Simulation summary

compound	case	theory	remark	thermochemical threshold Eth(0 K) [eV]
the gas-phase dissociative electron attachment e⁻ + Ti(MeCp)Cl3 → TiCl3⁻ + MeCp	-	PBE0-D3(BJ)//ωB97X-D3(BJ)	not checked against measurements	1.07
gas-phase dissociative ionization e⁻ + Ru(CO)2(PMe3) → Ru(CO)(PMe3) + CO⁺ + 2 e⁻	-	r2SCAN-D4//ωB97X-D3(BJ)	not checked against measurements; a ground state's spin is unsure	15.94
the gas-phase dissociative electron attachment e⁻ + MoCp(CO)3 → Mo(CO)3 + Cp⁻	-	ωB97M-V//ωB97X-D3(BJ)	not checked against measurements	2.27
the gas-phase dissociative electron attachment e⁻ + WCl2Br2 → WClBr2 + Cl⁻	-	B2GP-PLYP-D3(BJ)//ωB97X-D3(BJ)	not checked against measurements	0.47
dissociative electron ionisation of isolated Ga(NCO) (products: Ga, NCO⁺, 2 e⁻)	-	PBE0-D3(BJ)//ωB97X-D3(BJ)	not checked against measurements	16.31
gas-phase ion-pair formation e⁻ + OEt → MeCHO⁺ + H⁻ + e⁻	parent molecule: ethoxyl radical	ωB97M-V//ωB97X-D3(BJ)	not checked against measurements; a structure keeps a stray imaginary mode	10.03
gas-phase ion-pair formation e⁻ + Al(iPr) → Al⁺ + iPr⁻ + e⁻	-	B2GP-PLYP-D3(BJ)//ωB97X-D3(BJ)	not checked against measurements	8.75
neutral THF loss from gaseous HfCl4(thf) upon electron attachment to give HfCl4⁻	thf: tetrahydrofuran	r2SCAN-D4//ωB97X-D3(BJ)	not checked against measurements	-0.20